| crystal | space group | system | method | result |
|---|---|---|---|---|
| ZrTi3Si4 | Pm | - | PBE | mean density of states in a window of roughly ±0.4 eV centred on EF 0.411 states/eV per atom |
| MnRu3 | P63/mmc | V_Mn^0 defect, calculated in a cell of 24 atoms | PBEsol | average outward relaxation of the first-neighbor shell around the defect -0.001 Å; largest atomic shift in the host crystal 0.027 Å |
| PtNiGeSi | P4mm | (110) surface, 7.0 Å film | PBEsol | avg. NN distance rNN 2.417 Å; film thickness t from the outermost nuclear positions 4.802 Å; minimum nearest-neighbour distance 2.363 Å |
| PdNiGeSi | Pm | Bi_Ge defect (next to 2 Ge, 2 Ni and 4 Pd), 1-in-8 replacement | PBEsol | a 5.508 Å; b-axis length 3.411 Å; length of lattice vector c 6.052 Å; mean dopant–neighbour distance over the 8 closest atoms 2.753 Å; relative change in mean atomic volume 2.907 % |